Simulation summary

crystal	case	method	remark	barrier for the wall to step through the defect (easier direction) [eV]	barrier for the wall to step through the defect (harder direction) [eV]	highest overall climb for the wall to pass the defect (easier direction) [eV]	highest overall climb for the wall to pass the defect (harder direction) [eV]
a vacancy of N at the 180° domain wall on (10-10) in wurtzite AlN	the zigzag inversion boundary IDB*, at +2% biaxial strain across the polar axis, charge +1, one defect per 93 Å² of wall, wall moving held flat	LDA on r²SCAN+rVV10 geometries	not checked against measurements; uncorrected for its images' field, which can attract the wall	2.043	2.233	2.545	2.561